First-principles data

[r2SCAN+rVV10] NiCoCrNbO6 [R3]: V/N = 10.2 A^3/atom
[DFT (PBEsol)] Ni4CdGa3Pb [P4/nmm]: V/N = 14.4 A^3/atom
[r2SCAN+U, scaled to measurement] Mg5Cd3Hf4O16 [C2]: r2SCAN+U-derived photon energy of Mn(II) emission = 2.59 eV
[r2SCAN meta-GGA] Pb3AgBa3 [C2/m]: bulk modulus K = 27 GPa
[r2SCAN+rVV10] SnFe6Se14 [P-1], spin-restricted: density = 6.97 g/cm^3, cohesive energy of the solid = 3.67 eV per atom
[HSE06 hybrid DFT] Na2Ti2O5 [C2/m]: net spin moment = 0.00 Bohr magnetons per atom
[r2SCAN meta-GGA] Ta8AsS [Pmma], no spin: V/N = 17.9 A^3/atom
[r2SCAN meta-GGA] GaLa7N4 [P4/mmm]: modulus of elasticity in shear = 46 GPa, Young's modulus = 116 GPa
[r2SCAN+rVV10] TiTl4S4 [P-43m]: bulk modulus K = 28 GPa
[r2SCAN meta-GGA] FeTa4Si3 [I4/mcm]: V/N = 15.0 A^3/atom
[r2SCAN meta-GGA] HfAsN [Cmcm]: density = 8.11 g/cm^3, cohesive energy of the solid = 5.90 eV per atom, electronic DOS g(E_F) = 0.13 per eV per atom
[r2SCAN meta-GGA] Sc3LuSb4 [Pm-3m]: net spin moment = 0.00 Bohr magnetons per atom
[r2SCAN meta-GGA] ThCuGeN [P4/nmm]: density = 8.98 g/cm^3, E_hull (compound itself excluded from the hull) = -19 meV/atom, cohesive energy of the solid = 5.63 eV per atom, electronic DOS g(E_F) = 0.29 per eV per atom
[HSE06+D3] Cd2SCl2 [P-3m1]: calculated direct band gap = 3.18 eV, calculated E_g^SOC = 3.01 eV, density = 4.88 g/cm^3, E_hull (compound itself excluded from the hull) = 26 meV/atom
[r2SCAN+rVV10] Ta14S29 [P1] (remark: the magnetic order is undecided): largest local moment = 0.16 μB, saturation magnetization = 0.02 T, absolute DOS spin polarization at E_F = 3 %, energy of the lowest non-ferromagnetic order relative to the ferromagnetic state = 3 meV per magnetic atom
[HSE06 hybrid DFT] Sr2ZnO3 [C2/c]: calculated band-gap energy = 4.16 eV
[G0W0 with spin-orbit coupling] α-GeSe [Pnma]: calculated band-gap energy = 0.45 eV [measured: band gap = 1.1 eV (orthorhombic, indirect)]
[r2SCAN meta-GGA] Ba7Ge4Te5 [Pm]: net spin moment = 0.00 Bohr magnetons per atom
[r2SCAN meta-GGA] FeAlSi [Fdd2], elements: metals: lowest E_f (antisite pair) = 0.18 eV
[r2SCAN meta-GGA] Cu5Ni2Zr2 [C2/m]: E_form = -0.25 eV per atom
[DD-RSH-CAM with spin-orbit coupling] Y2SrTe4 [I-42d]: calculated minimum direct energy gap less the fundamental gap with the dielectric-dependent range-separated hybrid DD-RSH-CAM = 0.00 eV
[r2SCAN+rVV10] silver antimony ditelluride (AgSbTe2) [P4/mmm], (201) surface: work function Φ = 4.83 eV
[r2SCAN meta-GGA] Na3TlLa3YSe8 [R-3m]: modulus of elasticity in shear = 22 GPa, Young's modulus = 55 GPa
[r2SCAN meta-GGA] Al3Ni2Sr [Cmcm]: current spin polarisation (positive for majority spin) = 0.00 %, minimum plasma frequency over all directions = 3.27 eV, intraband plasma frequency maximised over crystal directions = 3.52 eV, resistivity–mean free path product = 20.0 10⁻¹⁶ Ω m², ρλ along the best axis = 15.5 10⁻¹⁶ Ω m², highest ρλ among the transport axes = 23.9 10⁻¹⁶ Ω m²